First-principles data

Task: estimate the scalar-relativistic PBE0 result for an isolated pair of neutral Se and I atoms (lowest electronic state found, head-on collision, by centre-of-mass energy) (remark: not checked against measurements).
Answer: r_min(E = 1 eV) 1.963 Å, r_min(E = 3 eV) 1.879 Å, r_min(E = 10 eV) 1.708 Å, r_min(E = 30 eV) 1.485 Å, r_min(E = 100 eV) 1.189 Å and r_min(E = 300 eV) 0.924 Å

Task: estimate the r2SCAN result for an O atom (bonded to 2 In, 1 Ga and 1 Zn at 1.88 to 2.21 Å) in melt-quenched amorphous InGaZnO4 (quench rate 3 K/ps) (quenched, defect-free, sample ID 8) (remark: such values missed their lab check; a learned potential made the glass; the sign means little, as η is near 1).
Answer: C_Q(¹⁷O) 1.73 MHz and η (EFG) 0.99

Q: What does harmonic transition-state theory on r2SCAN+rVV10//rev-vdW-DF2 give for the reaction CH2NH* → CH2* + NH* on Mo(321) (remark: the same calculation in rev-vdW-DF2 missed its lab check on barriers)?
A: The log10 of the forward rate coefficient in s⁻¹ at 200 °C is 6.6, the log10 of the forward rate coefficient in s⁻¹ at 300 °C is 7.7, the log10 of the forward rate coefficient in s⁻¹ at 400 °C is 8.6, the log10 of the reverse reaction rate per site in s⁻¹ at unit coverages and 300 °C is -1.8 and the log10 of the reactive sticking coefficient at 300 °C is 0.0.

Q: What does HSE06+rVV10 on r2SCAN+rVV10 geometries give for Pb adatom on a free-standing graphene sheet with a C monovacancy edged by 3 N dopants, one on each rim site (remark: the same calculation in r2SCAN+rVV10 missed its lab check)?
A: The E_sheet + E_free atom − E_sheet+atom at the most stable site is 3.88 eV, the transition-state energy for penetration relative to the free atom is 2.40 eV, the energy at the most stable site relative to an adatom on the pristine sheet is -3.42 eV and the ETS for penetration vs. adatom on the pristine sheet is 2.85 eV.

Q: What does transition-state theory on r2SCAN+rVV10 give for the etch step (*O)3SiF + Cl2(g) → (*O)2SiClF + *OCl (Cl2 breaking the Si-O back bond) on amorphous SiO2 with a surface OH density of 4.1 nm⁻² (site: Si, initial bonds: F 1.58 Å, O 1.60 Å, O 1.61 Å, O 1.63 Å, bond broken: 1.63 Å, cell area: 1.45 nm²) (remark: this method missed its lab check on barriers; a lower path may exist; one patch of a glass that a learned potential made; one site of one small amorphous model; the reference surface relaxed to a lower form; the surface is metastable, as it has a lower form)?
A: The log base 10 of the number of barrier crossings per second per open site from the gas at 25 °C and 1 Torr is -45.3, the log base 10 of the number of barrier crossings per second per open site from the gas at 250 °C and 1 Torr is -24.8, the log base 10 of the number of barrier crossings per second per open site from the gas at 600 °C and 1 Torr is -13.7, the log10 of the elementary-step rate constant in s⁻¹ from the adsorbed state at T = 25 °C is -42.3, the log10 of the elementary-step rate constant in s⁻¹ from the adsorbed state at T = 250 °C is -18.9 and the log10 of the elementary-step rate constant in s⁻¹ from the adsorbed state at T = 600 °C is -6.5.

Q: What does PBEsol ΔSCF on r2SCAN geometries give for an Al atom (bonded to 8 Ti at 2.66 to 2.78 Å and 1 La at 3.31 Å; bonded to the added La; 0.4 Å into the electrode from the electrode's outer plane) at La on Hf's site (2.8 Å into the monoclinic HfO2(001) from the electrode's outer plane) in a stack of monoclinic HfO2(001) sandwiched between Ti3AlC(001) electrodes (remark: atoms' shifts narrowly missed their lab check; one small model of the interface; the stack's own moments are left out; the frozen core made Al's shifts 12% off in test molecules)?
A: The XPS binding-energy shift of Al 2p from the same atom's defect-free value is -0.15 eV, the initial-state component of the Al 2p CLS vs. the same atom in the defect-free cell is -0.16 eV and the final-state (screening) contribution to the Al 2p binding energy shift relative to the same atom in the defect-free structure is 0.01 eV.

Q: What does transition-state theory on ωB97M-V//r2SCAN+rVV10 give for the reaction PhSH → SPh* + H* (by S-H scission; PhSH = benzenethiol) on amorphous HfO2 with 6.7 OH/nm² (1.19 nm² surface unit cell, gas-phase pressure of 10 Pa) (remark: r2SCAN+rVV10 missed its lab check on sticking probabilities; one patch of a glass that a learned potential made; with estimated vibrations)?
A: The log10 k_fwd (k_fwd in s⁻¹, adsorbed reactant) at 250 °C is 11.3.

Q: What does PBE0-D3(BJ)//ωB97X-D3(BJ) give for e + CClBr → Br + CCl+ + 2e (dissociative ionization, gas phase)?
A: The thermochemical threshold at 0 K is 11.75 eV.

Task: estimate the LAK on r2SCAN geometries result for an O atom (bonded to 2 In and 2 Ga; 3.09 Å from the defect) at an O vacancy holding one H (charge -1; as H on metal; the missing O was bonded to 2 Ga and 1 Zn; nearest metals In at 1.8 Å, Zn at 2.1 Å, Ga at 2.7 Å, In at 3.0 Å and Ga at 3.1 Å) in amorphous In-Ga-Zn oxide (In:Ga:Zn = 1:1:2) (remark: such values missed their lab check; a learned potential made the glass; it may ionize in a larger cell; metals trap two of the electrons, and in HSE06 such forms are almost never as stable as charge +1).
Answer: C_Q(¹⁷O) 1.57 MHz

Q: What does CCSD(T)//ωB97X-D3(BJ) give for the gas-phase dissociative ionization e⁻ + LuMe2 → LuMe⁺ + CH3 + 2 e⁻ (remark: not checked against measurements)?
A: The thermochemical threshold at 0 K is 8.52 eV.

Task: estimate the HSE06 result for oxygen interstitial defect in a-In-Zn-O, In/Zn = 1/3 (at a site where it rests at charge 0 as a peroxide ion, with O bonded to Zn at 2.06 Å, Zn at 2.06 Å, In at 2.40 Å, and O bonded to Zn at 1.96 Å, Zn at 2.16 Å, Zn at 2.24 Å) (remark: a learned potential made the glass; not checked against measurements, and a related check on crystals missed; a single hole may be bound too weakly; one site in one model; includes a lasting rearrangement of the glass; a lower form of another sort isn't counted).
Answer: (-/2-) CTL below the CBM 1.66 eV and (-/2-) CTL above the VBM 0.47 eV

Q: What does PBE0-D3(BJ)//ωB97X-D3(BJ) give for the gas-phase dissociative ionization e⁻ + Si(NMe2)2(OiPr) → Si(NMe2)(OiPr)⁺ + NMe2 + 2 e⁻ (remark: not checked against measurements)?
A: The thermochemical threshold at 0 K is 9.62 eV.